We ran r²SCAN+rVV10 on a Sn atom occupying a Ta lattice site in 1:2 ordered perovskite Ba₃CoTa₂O₉ (1-in-4 replacement) and found that its net spin magnetisation per cell is 7 μB and its largest atomic spin magnetic moment is 2.929 μB.
We ran hybrid DFT (HSE06) on a Sr atom occupying a K lattice site in As2 Au1 Cu1 K4 (C2/m, #12) (1-in-16 replacement) (remark: doubtful) and found that its net spin magnetisation per cell is 0.250 μB and its largest atomic spin magnetic moment is 0.011 μB.
We ran DFT (PBEsol) on a P atom occupying a S lattice site (site 3 of 4) in Cd4 S4 Se3 Zn3 (R3m, #160) (1-in-12 replacement) (remark: doubtful: it relaxed to a cell whose proportions differ from the given one's by over 8%) and found that its net spin magnetisation per cell is 0.165 μB and its largest atomic spin magnetic moment is 0.034 μB.
We ran hybrid DFT (HSE06) on a Fe atom occupying a Co lattice site in Co1 Te1 (P4/nmm, #129) (1-in-16 replacement) and found that its net spin magnetisation per cell is 33.04 μB and its largest atomic spin magnetic moment is 3.264 μB.
When a neutral Pd antisite on the La site in La2 O6 Pd1 Zn1 (R3̄, #148) (30-atom simulation cell) is calculated with DFT (r2SCAN), the net spin magnetisation per cell is 1.001 μB and the largest atomic spin magnetic moment is 0.561 μB.
We ran DFT (r2SCAN) on a F atom occupying an O lattice site in CmO₂ (Fm3̄m, #225) (1-in-16 replacement) and found that its net spin magnetisation per cell is 49 μB and its largest atomic spin magnetic moment is 5.996 μB.
When a neutral Ag monovacancy in Ag1 Al4 Co1 Ni2 (P4/mmm, #123) (32-atom simulation cell) is calculated with DFT (r2SCAN) (remark: doubtful), the net spin magnetisation per cell is 5.417 μB.
We ran DFT (r2SCAN) on N substituting for O (4-fold site) in KCrS2O8 (P-3) (1 in 24) (remark: doubtful) and found that its net spin magnetisation per cell is 8 μB.
We ran DFT (r2SCAN) on a Hf atom occupying a Sc lattice site (site 2 of 2) in O6 Sc2 Ti1 V1 (R3, #146) (12.5% Hf substitution) (remark: not the ground state) and found that its net spin magnetisation per cell is 13 μB and its largest atomic spin magnetic moment is 2.127 μB.
When an Y atom occupying a Sr lattice site in O6 Sc2 Sr1 Ti1 (Pmn2₁, #31) (1-in-4 replacement) is calculated with DFT (PBEsol), the net spin magnetisation per cell is 1 μB and the largest atomic spin magnetic moment is 0.309 μB.
We ran TM on B3 Ga10 Mg2 N3 P12 (Cm, #8) (well-separated dopants) (remark: doubtful) and found that its net spin magnetisation per cell is 0.474 μB and its largest atomic spin magnetic moment is 0.040 μB.
When Ge substituting for P (site 2 of 2) in GaAl5N4P2 (Cm) (1 in 8) is calculated with DFT (PBEsol) (remark: doubtful), the net spin magnetisation per cell is 0.406 μB and the largest atomic spin magnetic moment is 0.076 μB.
We ran optB88-vdW on a Si atom occupying a B lattice site in B1 C4 Li1 N4 (P4̄3m, #215) (1-in-4 replacement) and found that its net spin magnetisation per cell is 0.994 μB and its largest atomic spin magnetic moment is 0.065 μB.
We ran DFT (LDA) on a vanadium atom occupying a Zn lattice site (site 1 of 3) in Cd3 Hg1 Te7 Zn3 (R3m, #160) (1-in-9 replacement) (remark: doubtful: the moment doesn't fit the electron count, so bands are partly filled on this k-mesh) and found that its net spin magnetisation per cell is 2.778 μB and its largest atomic spin magnetic moment is 2.676 μB.
When a neutral Si vacancy (site 4 of 6) in SnGe3Si6 (Cm) (30-atom cell) is calculated with WC (remark: doubtful), the net spin magnetisation per cell is 0.456 μB and the largest atomic spin magnetic moment is 0.030 μB.
We ran AK13 on a neutral Sr monovacancy in H1 N1 Sr2 (R3̄m, #166) (28-atom simulation cell) and found that its net spin magnetisation per cell is 2 μB and its largest atomic spin magnetic moment is 0.460 μB.
When Mo substituting for Te in InSiTe3 (P-31m) (1 in 18) is calculated with DFT (LDA) (remark: doubtful: the moment doesn't fit the electron count, so bands are partly filled on this k-mesh), the net spin magnetisation per cell is 2.123 μB and the largest atomic spin magnetic moment is 1.392 μB.
When a neutral Br vacancy in Ba2AuO2Br (R-3m) (24-atom cell) is calculated with mTASK, the net spin magnetisation per cell is 0.997 μB and the largest atomic spin magnetic moment is 0.011 μB.
We ran DFT (r2SCAN) on a neutral N vacancy (next to 1 S and 1 V) in VS2N3Cl2 (P-1) (32-atom cell) and found that its net spin magnetisation per cell is 1 μB and its largest atomic spin magnetic moment is 0.964 μB.
When an In atom occupying a Sn lattice site in Ge1 Mg2 N4 Sn1 (Pmn2₁, #31) (1-in-4 replacement) is calculated with DFT (LDA) (remark: doubtful: the moment doesn't fit the electron count, so bands are partly filled on this k-mesh), the net spin magnetisation per cell is 0.890 μB and the largest atomic spin magnetic moment is 0.117 μB.
We ran AM05 on a neutral Sb antisite on the Br site in Br3 Sb1 Sr3 (Pm3̄m, #221) (28-atom simulation cell) (remark: doubtful: the moment doesn't fit the electron count, so bands are partly filled on this k-mesh) and found that its net spin magnetisation per cell is 1.848 μB and its largest atomic spin magnetic moment is 0.460 μB.
When a neutral Cu interstitial in Ga1 O2 P1 S2 (P1, #1) (36-atom simulation cell) is calculated with DFT (PBEsol), the net spin magnetisation per cell is 1 μB and the largest atomic spin magnetic moment is 0.116 μB.
We ran hybrid DFT (HSE06) on a neutral Mn self-interstitial in C1 Ga1 Mn1 Ti1 (P6₃mc, #186) (32-atom simulation cell) (remark: doubtful) and found that its net spin magnetisation per cell is 22.38 μB.
We ran DFT (r2SCAN) on Ru substituting for Ag in AgAlO2 (Pna21) (1 in 8) (remark: doubtful) and found that its net spin magnetisation per cell is 3.074 μB.
We ran DFT (r2SCAN) on a N atom occupying an O lattice site (next to 1 Si) in Ge1 O8 Si2 Sn1 (P4̄, #81) (1-in-16 replacement) and found that its net spin magnetisation per cell is 1 μB and its largest atomic spin magnetic moment is 0.653 μB.
We ran DFT (r2SCAN) on an Au atom occupying a Zr lattice site in Ba1 O3 Zr1 (I4/mcm, #140) (1-in-8 replacement) (remark: doubtful) and found that its net spin magnetisation per cell is 0.111 μB and its largest atomic spin magnetic moment is 0.052 μB.
When a P atom occupying an O lattice site (next to 2 Bi) in Bi6 Mo1 O12 (R3̄, #148) (1-in-24 replacement) is calculated with DD-r²SCANH, the net spin magnetisation per cell is 1 μB and the largest atomic spin magnetic moment is 0.522 μB.
When a Ni atom occupying a Ge lattice site in beta-Ge₃N₄ (8.33% Ni substitution) is calculated with DFT (r2SCAN), the net spin magnetisation per cell is 4 μB and the largest atomic spin magnetic moment is 1.853 μB.
When a Zr atom occupying a Cd lattice site in cubic CdSe (F4̄3m, #216) (1-in-16 replacement) is calculated with DFT (r2SCAN) (remark: doubtful: the moment doesn't fit the electron count, so bands are partly filled on this k-mesh), the net spin magnetisation per cell is 1.878 μB and the largest atomic spin magnetic moment is 0.972 μB.
When a Ge atom occupying a Ni lattice site in Cu3Au-type MnNi₃ (1-in-24 replacement) is calculated with DFT (PBEsol) (remark: doubtful), the net spin magnetisation per cell is 35.74 μB.
When a Bi atom occupying a Se lattice site in Ag2 Be1 Ge1 Se4 (I4̄, #82) (1-in-16 replacement) is calculated with mBEEF, the net spin magnetisation per cell is 1 μB and the largest atomic spin magnetic moment is 0.285 μB.
When a neutral Pt vacancy (next to 1 Mn and 11 Pt) in MnPt8 (I4/mmm) (27-atom cell) is calculated with r²SCAN+rVV10 (remark: doubtful), the net spin magnetisation per cell is 14 μB.